Simulation summary

- Ca2MgSe3 in P-3m1: r2SCAN hole conductivity effective mass (directional harmonic mean) 0.448 m0
- Ga2AlNP2 in Imm2, #44: SCAN hole conductivity effective mass (directional harmonic mean) 0.266 m0
- NaAlSnPbO6 in R3: TASK (remark: doubtful) hole conductivity effective mass (directional harmonic mean) 3.543 m0
- K2MgCdBi2 in P-4m2: r2SCAN (remark: doubtful) hole conductivity effective mass (directional harmonic mean) 0.124 m0
- Sn2SiGeSe8 in P-1, #2: HSE06+D3(BJ) (remark: doubtful) hole conductivity effective mass (directional harmonic mean) 0.381 m0
- KTlH2Cl4 in I422: r2SCAN hole conductivity effective mass (directional harmonic mean) 0.734 m0
- Sr3Ca3SiS8 in R-3m: PBEsol hole conductivity effective mass (directional harmonic mean) 0.580 m0, VRH shear modulus G 34.13 GPa, VRH-averaged elastic modulus E 84.54 GPa, elastic stiffness coefficient c11 94.47 GPa, elastic stiffness coefficient c12 29.69 GPa
- BaTeF6 in Fm-3m, #225: PBEsol hole conductivity effective mass (directional harmonic mean) 0.951 m0, VRH shear modulus G 13.64 GPa, VRH-averaged elastic modulus E 36.93 GPa, elastic stiffness coefficient c11 107.8 GPa, elastic stiffness coefficient c12 9.06 GPa
- CdZnSi2P4 in I-4, #82: HSE06 hole conductivity effective mass (directional harmonic mean) 0.360 m0
- CaMg5Sb4 in P-3m1, #164: MS1 hole conductivity effective mass (directional harmonic mean) 0.221 m0
- BaBi2O4 in R-3m, #166: vdW-DF3-opt1 hole conductivity effective mass (directional harmonic mean) 1.065 m0
- Cd4MgS5 in R3m: TASK hole conductivity effective mass (directional harmonic mean) 0.570 m0